According to transition-state theory on optB88-vdW//r²SCAN+rVV10, the reaction O-H* + Mo(NMe2)4 → O-Mo(NMe2)3* + HNMe2 (Mo(NMe2)4 = tetrakis(dimethylamido)molybdenum) on a-HfO2 (6.7 OH/nm²) (1.19 nm² surface unit cell, gas-phase pressure of 10 Pa) (remark: r2SCAN+rVV10 missed its lab check on sticking probabilities; a spin crossing wasn't calculated; a structure isn't fully relaxed; its electronic state is in doubt; one patch of a glass that a learned potential made; the path was followed in a higher electronic state) has a Arrhenius activation energy of the reaction from the adsorbed state (250 °C) of 0.11 eV and a log10 of the rate constant of the reaction from the adsorbed state in s⁻¹ (250 °C) of 12.2.